Computed values

formula; space group; case; functional; remark; isotropic ¹³C hyperfine coupling constant [MHz]; dipolar part of the ¹³C hyperfine interaction, (A∥ − A_iso)/2 [MHz]
4H-silicon carbide; #186; O_i–Al_Si pair, 4H polytype, charge 0, spin 1/2, on the quasi-cubic site of Si, about Cs symmetry, nucleus: C with 4 Si at 1.86 to 1.90 Å, 2.84 Å from the atom with the most spin, mean of 2 alike; r2SCAN on HSE06 geometries; in a test radical the isotropic part was over 25% off the all-electron value; 20.4; 4.19